formula  symmetry  functional  electronic permittivity by r2SCAN  expt.
MgP₈Te  P2₁/m, no. 11  r2SCAN meta-GGA  9.30  -
RhNaS₂  R3̄m, no. 166  r2SCAN meta-GGA  9.60  -
AlLaNaSbO₆  R3, no. 146  r2SCAN meta-GGA  3.86  -
ZnGeB₂O₆  R3̄, no. 148  r2SCAN meta-GGA  3.47  -
WV₂SnSrO₁₁  Cc, no. 9  r2SCAN meta-GGA  3.86  -
La₄BaSi₃O₁₃  P6₃, no. 173  r2SCAN meta-GGA  3.53  -
CuCaLiSiS₄  Pc, no. 7  r2SCAN meta-GGA  5.00  -
Ga8Te7Se5  Pm  r2SCAN meta-GGA  6.80  -
InSnTaO6  P42nm  r2SCAN meta-GGA  4.47  -
MgSrH₄  Cmc2₁, no. 36  r2SCAN meta-GGA  3.83  -
lithium hydride (LiH)  P6₃/mmc, no. 194  r2SCAN meta-GGA  3.25  LiH (Fm-3m): electronic permittivity = 3.61
ordered Ge₀.₅Si₀.₅  P6₃mc, no. 186  r2SCAN meta-GGA  12.89  -
SnTiPb₂O₆  P4mm, no. 99  r2SCAN meta-GGA  5.76  -
Ac₂Ge₂O₇  P2₁/c, no. 14  r2SCAN meta-GGA  3.29  -
antifluorite dilithium telluride  Fm3̄m, no. 225  r2SCAN meta-GGA  4.56  -
InZn₂PSe₂  P3m1, no. 156  r2SCAN meta-GGA  7.42  -